Calculated properties

At the r2SCAN level, thorium at the Σ3 (112)[1-10] symmetric tilt grain boundary in fcc iridium (lowest-energy site, one solute atom per 0.72 nm²) shows a closest Th-Ir separation at the solute atom of 2.72 Å, a Q_Bader(Th solute) of 1.82 e and a volume of the Voronoi polyhedron around the Th solute of 17.8 Å3.